First-principles data

Q: What does r2SCAN molecular dynamics give for a primary O recoil in hafnium oxide HfO2 (monoclinic baddeleyite lattice (a < b < c, β = 99°), recoil atom with 3-fold Hf coordination, simulation box of 192 atoms at 0 K, initial velocity roughly 3° from [001] and 69° from the vector to a bonded neighbor, along a line passing 1.0 Å from the O atom 2.6 Å in front) (remark: may be off, as a trajectory didn't conserve energy well)?
A: The greatest kinetic energy of any other atom (after a recoil of 24.8 eV) is 1.7 eV.

Q: What does r2SCAN molecular dynamics give for a primary W recoil in tungsten selenide WSe2 (2H, atom with 6 Se neighbours, 150-atom supercell, 0 K, lattice constants from r2SCAN+rVV10, PKA direction ≈3° from [10-10], 65° from the direction to a bonded neighbour, path passing 1.5 Å from the W atom 2.9 Å along it)?
A: The greatest kinetic energy of any other atom (after a recoil of 27.1 eV) is 6.0 eV and the greatest kinetic energy of any other atom (after a recoil of 29.7 eV) is 6.7 eV.